DFT results

r²SCAN+rVV10 predicts that C16H20Fe4MoN4O20 (I-42m) has a me* of 23.00 m_e. HSE predicts that Ca3TeO4Br2 (Amm2) has a computed direct band gap of 5.16 eV, a computed energy gap including spin-orbit interaction of 4.67 eV and a computed direct gap Eg,dir with spin-orbit coupling included of 5.15 eV. r²SCAN+rVV10 gives Na3TiCl7 (Cm) an E above hull of 72 meV per atom, a cohesion energy of 3.56 eV atom⁻¹ and a mass density of 2.32 g/cm³. r²SCAN+rVV10 shifted to the HSE06 gap predicts that GeI2 (No. 186) has a refractive index extrapolated to infinite wavelength of 2.78, an ion-clamped dielectric constant of 7.75, a RI at 589 nm of 3.10, a long-wavelength refractive-index anisotropy of 0.134, a 589 nm birefringence of 0.223 and an energy at which direct absorption first reaches 1 per micrometre of 2.82 eV. r²SCAN+rVV10 predicts that C10H9ClN4S (No. 2) has an average volume per atom of 10.9 A^3/atom. r²SCAN gives Y2Cu4Zn5 (No. 71) a Bader partial charge averaged over Y sites of 1.63 e, a Bader partial charge averaged over Cu sites of -0.54 e and a Bader partial charge averaged over Zn sites of -0.22 e. r²SCAN+U predicts that Al4V2O9 (P-3c1) has a mass density of 4.31 g/cm³. r²SCAN gives Ti6Ga2C (No. 123) a magnetic moment per atom of 0.00 μB per atom. r²SCAN+SOC predicts that Cs2KAt3 (P-3m1) has a spin splitting of the valence band of 0.00 meV, a linear-in-k valence-band spin-splitting parameter of 0.00 eV Å, an energy separation of the spin-split conduction bands of 0.00 meV and a CB spin-splitting coefficient α of 0.00 eV Å. r²SCAN gives Pd2Pt9Ag (No. 123) a D(EF) of 1.41 per eV per atom. r²SCAN+rVV10 predicts that Ca3GaSb3 (No. 64) has a m*h,∥c of 0.35 m_e, an effective mass of holes in the b direction of 0.38 m_e and a hole effective mass along [100] of 0.59 m_e. r²SCAN predicts that ZrCoRuIn (No. 216) has a shear modulus G of 85.1 GPa, a modulus of elasticity of 216 GPa, a lateral contraction ratio ν of 0.27, a mass density of 9.39 g/cm³, a bulk modulus under hydrostatic loading of 154 GPa and a universal elastic anisotropy index of 0.07.